Simulation summary

YThOsGa (Amm2)
functional: r²SCAN
mean Y Bader volume: 16.9 Å^3
mean Th Bader volume: 24.0 Å^3
mean Os Bader volume: 28.5 Å^3
mean Ga Bader volume: 24.2 Å^3

ZrCu$_2$ (Cmcm, orthorhombic)
functional: r²SCAN
Drude plasma frequency: 2.37 eV
root mean square (RMS) electron velocity on the Fermi surface: 3.42 ×10⁵ m/s
ρλ: 32.8 ×10⁻¹⁶ Ω m²
lowest Drude plasma frequency: 1.52 eV
largest principal plasma frequency: 3.04 eV
figure of merit ρλ along the optimal transport axis: 20.5 ×10⁻¹⁶ Ω m²

L10 NiPd (P4/mmm)
functional: HSE06
computed energy band gap: 0.00 eV

Y$_6$C$_2$Se$_3$S (C2/m, monoclinic)
functional: r²SCAN
mean atomic volume: 21.0 Å^3/atom

ZrMnAs (I4/mmm, tetragonal)
functional: r²SCAN
mean Bader effective charge Q$_B$ of Zr: 1.39 e
mean Bader effective charge Q$_B$ of Mn: 0.28 e
mean Bader effective charge Q$_B$ of As: -1.67 e

SrPd$_2$GaAs (P4/nmm, tetragonal)
functional: r²SCAN
perceptual lightness L*: 80
colour parameter a*: 1
b*: 19
chroma (C*$_{ab}$): 19

LaCo$_2$Zn$_3$ (Pmma, orthorhombic)
functional: r²SCAN
mean Bader effective charge Q$_B$ of La: 1.37 e
mean Bader effective charge Q$_B$ of Co: -0.33 e
mean Bader effective charge Q$_B$ of Zn: -0.24 e

Ba$_2$BiCu$_3$O$_6$ (P4/mmm, tetragonal)
functional: r²SCAN
magnetization M: 0.00 μB per atom